DFT results

CdGa4As4Se (R3m, No. 160), substitutional Sm on the Cd site (Sm_Cd); r2SCAN with HSE06 band edges (remark: 4f levels left out); transition level above valence band (+1/0): 1.11 eV; transition level below conduction band (+1/0): 0.00 eV
CuMg2GaSe4 (I-42m, No. 121), substitutional Zn on the Ga site (Zn_Ga); HSE06 (remark: further charges may be stable); transition level above valence band (0/-1): 0.40 eV; transition level below conduction band (0/-1): 1.81 eV
La2O2Se (P-3m1, No. 164), H interstitial defect (H_i); DD-RSH-CAM; transition level above valence band (+1/-1): 2.20 eV; transition level below conduction band (+1/-1): 1.73 eV
wurtzite GaN (P63mc), B on Ga's site next to Mn on Ga's site; r²SCAN; transition level above valence band (+2/+1): 0.56 eV; transition level above valence band (+1/0): 0.79 eV; transition level above valence band (0/-1): 1.47 eV